Calculated properties

crystal & symmetry & functional & average interband dielectric loss factor ε″ over the 800–2500 nm band \\
\hline
AuSi$_{3}$SrY & Fmmm & r²SCAN & 12 \\